DFT results

Calculations on SrCs₂H₂Cl₂ in I4/mmm with r2SCAN+rVV10 yield a volume of 30.0 Å³/atom.
Calculations on Nb₄Zr₉O₃ in P6₃/mmc with DFT (r2SCAN) yield a volume of 17.9 Å³/atom.
With DFT (r2SCAN), we obtain for Zn₄MoTa in F-43m a volume of 14.1 Å³/atom.
With r2SCAN+rVV10, we obtain for Sc5BiSb4 in Immm a volume of 25.5 Å³/atom.